Within r2SCAN+rVV10, a shorted capacitor of wurtzite Al0.67Sc0.33N (0001) between Ti-ended TiN(111) electrodes (8 cation planes thick, ordered alloy with zigzag chains of the rarer cation, rock-salt TiN strained to fit the film, abrupt single-domain model, polarized from bottom to top, with one added N atom in the layer of cation plane 2 from the bottom, one per 55 Å², neutral cell) (remark: not checked against measurements; the electrode is strained by up to 5.6%) is found to have a distance from the added N to the nearest Sc after relaxation of 2.10 angstrom, a distance from the added N to the nearest N (after relaxation) of 1.48 Å and a distance from the added N to the nearest Al after relaxation of 1.85 angstrom.